DFT results

| Formula | System | Method | Remark | Result |
|---|---|---|---|---|
| amorphous In-Ga-Zn oxide (In:Ga:Zn = 1:3:2) | O atom (bonded to 1 In, 1 Ga and 2 Zn; 3.34 Å from the defect) at an O vacancy (charge +2; the missing O was bonded to 2 In and 1 Zn; nearest metals In at 2.2 Å, In at 2.5 Å, Zn at 2.7 Å, Ga at 3.4 Å and Ga at 3.5 Å) | HSE06 on r2SCAN geometries | such values missed their lab check; a learned potential made the glass; includes a lasting rearrangement of the glass; the sign means little, as η is near 1 | ¹⁷O C_Q -1.83 MHz |
| amorphous ternary oxide containing indium and gallium in a mole ratio of 1 to 2 | O atom (bonded to 3 Ga at 1.84 to 1.88 Å), defect-free, melt-quenched sample 1 | HSE06 on r2SCAN geometries | such values missed their lab check; a learned potential made the glass | ¹⁷O C_Q 6.25 MHz |
| non-crystalline InGaZnO4 | O atom (bonded to 2 In and 1 Ga; 3.13 Å from the defect) at interstitial H (charge -1; as a hydroxyl; nearest metals Ga at 2.4 Å, Ga at 2.6 Å, Zn at 2.9 Å, In at 2.9 Å and Zn at 3.0 Å) | LAK on r2SCAN geometries | such values missed their lab check; a learned potential made the glass; it may ionize in a larger cell; metals trap two of the electrons, and in HSE06 such forms are almost never as stable as charge +1; includes a lasting rearrangement of the glass | ¹⁷O C_Q 4.49 MHz |
| amorphous In-Zn oxide (In:Zn = 5:1) | O atom (neighbours In at 2.17 Å (which has 6 O), In at 2.19 Å (5 O), In at 2.25 Å (5 O), In at 2.41 Å (6 O); 1.79 Å from the defect) at an O vacancy (charge +2; the missing O was bonded to 4 In; nearest metals In at 2.1 Å, In at 2.2 Å, In at 2.3 Å, In at 2.3 Å and In at 3.4 Å) | r2SCAN meta-GGA | such values missed their lab check; a learned potential made the glass; includes a lasting rearrangement of the glass | ¹⁷O C_Q -3.30 MHz; asymmetry η_Q of the quadrupole coupling tensor 0.67 |
| amorphous In-Ga-Zn-O (In:Ga:Zn = 4:1:1) | O atom (bonded to 3 In; to 2 In and 1 Ga without the defect; 3.55 Å from the defect) at interstitial H (charge +1; as a hydroxyl; nearest metals In at 2.7 Å, In at 2.7 Å, In at 2.8 Å, In at 3.0 Å and In at 3.1 Å) | HSE06 on r2SCAN geometries | such values missed their lab check; a learned potential made the glass; the structure isn't a minimum in HSE06; includes a lasting rearrangement of the glass | ¹⁷O C_Q 4.59 MHz |
| amorphous In-Ga-Zn-O (In:Ga:Zn = 1:1:4) | O atom (neighbours Ga at 1.86 Å (which has 4 O), Zn at 1.93 Å (4 O), In at 2.28 Å (5 O), In at 2.63 Å (4 O); 2.73 Å from the defect) at an O vacancy (charge 0; the missing O was bonded to 2 In and 2 Zn; nearest metals In at 1.8 Å, In at 2.2 Å, Zn at 2.4 Å, Zn at 3.0 Å and Zn at 3.4 Å) | LAK on r2SCAN geometries | such values missed their lab check; a learned potential made the glass; it may ionize in a larger cell | ¹⁷O C_Q 3.53 MHz; asymmetry η_Q of the quadrupole coupling tensor 0.84 |
| amorphous ternary oxide containing indium and zinc in a mole ratio of 1 to 1 | O atom (bonded to 2 In and 2 Zn; 3.28 Å from the defect) at an O vacancy holding one H (charge -1; as H on metal; the missing O was bonded to 1 In and 3 Zn; nearest metals Zn at 1.8 Å, Zn at 2.1 Å, In at 2.2 Å, Zn at 2.4 Å and Zn at 3.3 Å) | r2SCAN meta-GGA | such values missed their lab check; a learned potential made the glass; it may ionize in a larger cell; metals trap two of the electrons, and in HSE06 such forms are almost never as stable as charge +1 | ¹⁷O C_Q 1.47 MHz; asymmetry η_Q of the quadrupole coupling tensor 0.53 |
| amorphous In-Ga-Zn oxide (In:Ga:Zn = 4:2:3) | O atom (bonded to 1 In and 3 Zn; 3.72 Å from the defect) at interstitial H (charge -1; as a hydroxyl; nearest metals Ga at 2.3 Å, Zn at 2.5 Å, Zn at 2.5 Å, Zn at 2.5 Å and Ga at 2.6 Å) | r2SCAN meta-GGA | such values missed their lab check; a learned potential made the glass; it may ionize in a larger cell; metals trap two of the electrons, and in HSE06 such forms are almost never as stable as charge +1 | ¹⁷O C_Q -2.51 MHz; asymmetry η_Q of the quadrupole coupling tensor 0.55 |
| amorphous In-Ga-Zn oxide (In:Ga:Zn = 2:1:2) | O atom (bonded to 1 In, 1 Ga and 1 Zn; 3.13 Å from the defect) at interstitial H (charge -1; as H on metal; nearest metals Zn at 1.8 Å, In at 1.9 Å, Zn at 2.4 Å, In at 3.3 Å and Zn at 3.4 Å) | LAK on r2SCAN geometries | such values missed their lab check; a learned potential made the glass; usually not the lowest form at this charge | ¹⁷O C_Q 4.01 MHz |
| amorphous ternary oxide containing gallium and zinc in a mole ratio of 2 to 1 | O atom (bonded to 2 Ga and 1 Zn; 2.97 Å from the defect) at an O vacancy holding one H (charge +1; as H on metal; the missing O was bonded to 2 Ga and 1 Zn; nearest metals Ga at 1.8 Å, Zn at 2.2 Å, Ga at 2.8 Å, Ga at 3.1 Å and Ga at 3.3 Å) | HSE06 on r2SCAN geometries | such values missed their lab check; a learned potential made the glass | ¹⁷O C_Q 4.33 MHz |
| amorphous In-Ga-Zn oxide (In:Ga:Zn = 1:2:1) | O atom (bonded to 3 Ga; to 1 In and 2 Ga without the defect; 4.00 Å from the defect) at an O vacancy holding one H (charge +1; as H on metal; the missing O was bonded to 3 In and 1 Ga; nearest metals In at 1.9 Å, In at 2.5 Å, In at 2.6 Å, Ga at 2.7 Å and Zn at 3.0 Å) | LAK on r2SCAN geometries | such values missed their lab check; a learned potential made the glass; includes a lasting rearrangement of the glass | ¹⁷O C_Q 4.81 MHz |
| amorphous In-Zn oxide (In:Zn = 1:2) | O atom (bonded to 3 In and 1 Zn; 3.58 Å from the defect) at interstitial H (charge -1; as a hydroxyl; nearest metals Zn at 2.3 Å, Zn at 2.6 Å, Zn at 2.6 Å, Zn at 2.6 Å and Zn at 2.7 Å) | HSE06 on r2SCAN geometries | such values missed their lab check; a learned potential made the glass; it may ionize in a larger cell; metals trap two of the electrons, and in HSE06 such forms are almost never as stable as charge +1 | ¹⁷O C_Q 1.86 MHz |
| amorphous In-Ga-Zn-O (In:Ga:Zn = 1:3:6) | O atom (bonded to 1 Ga and 3 Zn; 3.69 Å from the defect) at an O vacancy holding one H (charge -1; as H on metal; the missing O was bonded to 2 Ga and 1 Zn; nearest metals Ga at 1.8 Å, Zn at 2.0 Å, Ga at 2.4 Å, Zn at 2.5 Å and Zn at 3.1 Å) | HSE06 on r2SCAN geometries | such values missed their lab check; a learned potential made the glass; it may ionize in a larger cell; metals trap two of the electrons, and in HSE06 such forms are almost never as stable as charge +1 | ¹⁷O C_Q 2.53 MHz |
| amorphous Ga-Zn oxide (Ga:Zn = 1:2) | O atom (bonded to 1 Ga and 2 Zn; 2.89 Å from the defect) at an O vacancy (charge +2; the missing O was bonded to 1 Ga and 2 Zn; nearest metals Zn at 2.5 Å, Zn at 2.5 Å, Ga at 2.9 Å, Ga at 3.1 Å and Ga at 3.4 Å) | r2SCAN meta-GGA | such values missed their lab check; a learned potential made the glass; includes a lasting rearrangement of the glass; the sign means little, as η is near 1 | ¹⁷O C_Q 3.15 MHz; asymmetry η_Q of the quadrupole coupling tensor 0.99 |
| amorphous In-Ga-Zn-O (In:Ga:Zn = 5:1:3) | O atom (bonded to 3 In and 1 Zn at 1.94 to 2.31 Å), defect-free, melt-quenched sample 1 | HSE06 on r2SCAN geometries | such values missed their lab check; a learned potential made the glass | ¹⁷O C_Q 3.07 MHz |
| amorphous In-Ga-Zn-O (In:Ga:Zn = 2:1:1) | O atom (bonded to 1 In and 2 Ga at 1.89 to 2.09 Å), defect-free, melt-quenched sample 3 | r2SCAN with semicore states | such values missed their lab check; a learned potential made the glass | ¹⁷O C_Q 4.31 MHz |
| amorphous In-Ga-Zn-O (In:Ga:Zn = 1:4:1) | O atom (bonded to 3 Ga; 3.89 Å from the defect) at interstitial H (charge -1; as a hydroxyl; nearest metals Ga at 2.4 Å, Ga at 2.5 Å, Ga at 2.9 Å, In at 3.1 Å and Ga at 3.3 Å) | HSE06 on r2SCAN geometries | such values missed their lab check; a learned potential made the glass; metals trap two of the electrons, and in HSE06 such forms are almost never as stable as charge +1 | ¹⁷O C_Q 6.04 MHz |
| amorphous In-Ga-Zn oxide (In:Ga:Zn = 2:3:1) | O atom (bonded to 1 In, 2 Ga and 1 Zn; 3.45 Å from the defect) at interstitial H (charge +1; as a hydroxyl; nearest metals Ga at 2.4 Å, Zn at 2.8 Å, In at 2.8 Å, In at 3.4 Å and In at 3.5 Å) | HSE06 on r2SCAN geometries | such values missed their lab check; a learned potential made the glass | ¹⁷O C_Q -2.28 MHz |
| amorphous In-Ga-Zn-O (In:Ga:Zn = 3:1:1) | O atom (bonded to 3 In and 1 Ga; 2.97 Å from the defect) at an O vacancy holding one H (charge +1; as H on metal; the missing O was bonded to 2 In and 1 Ga; nearest metals Ga at 1.6 Å, In at 2.2 Å, In at 2.6 Å, In at 3.2 Å and In at 3.6 Å) | r2SCAN meta-GGA | such values missed their lab check; a learned potential made the glass | ¹⁷O C_Q -1.84 MHz; asymmetry η_Q of the quadrupole coupling tensor 0.37 |
| amorphous ternary oxide containing indium and zinc in a mole ratio of 1 to 5 | O atom (bonded to 1 In and 3 Zn at 1.94 to 2.17 Å) (the lower in coupling of 2 such), defect-free, melt-quenched sample 1 | HSE06 on r2SCAN geometries | such values missed their lab check; a learned potential made the glass | ¹⁷O C_Q -3.02 MHz |
| amorphous ternary oxide containing indium and gallium in a mole ratio of 1 to 1 | O atom (bonded to 4 In; 3.89 Å from the defect) at interstitial H (charge -1; as H on metal; nearest metals Ga at 1.6 Å, In at 1.8 Å, Ga at 3.3 Å, In at 3.3 Å and In at 3.5 Å) | LAK on r2SCAN geometries | such values missed their lab check; a learned potential made the glass; usually not the lowest form at this charge; includes a lasting rearrangement of the glass | ¹⁷O C_Q -2.79 MHz |
| non-crystalline Ga2O3 | O atom (bonded to 3 Ga; 3.06 Å from the defect) (the lower in coupling of 2 such) at an O vacancy (charge 0; the missing O was bonded to 3 Ga; nearest metals Ga at 1.6 Å, Ga at 1.6 Å, Ga at 1.9 Å, Ga at 3.4 Å and Ga at 3.5 Å) | LAK on r2SCAN geometries | such values missed their lab check; a learned potential made the glass | ¹⁷O C_Q 4.10 MHz |
| amorphous In-Ga-Zn-O (In:Ga:Zn = 3:1:2) | O atom (bonded to 3 In and 1 Zn at 1.95 to 2.36 Å), defect-free, melt-quenched sample 4 | r2SCAN with semicore states | such values missed their lab check; a learned potential made the glass | ¹⁷O C_Q 3.30 MHz |
| amorphous In-Zn oxide (In:Zn = 1:3) | O atom (bonded to 2 In and 2 Zn; 2.24 Å from the defect) at an O vacancy (charge +2; the missing O was bonded to 1 In and 4 Zn; nearest metals Zn at 2.0 Å, Zn at 2.0 Å, In at 2.3 Å, Zn at 2.8 Å and Zn at 2.9 Å) | LAK on r2SCAN geometries | such values missed their lab check; a learned potential made the glass | ¹⁷O C_Q 1.37 MHz |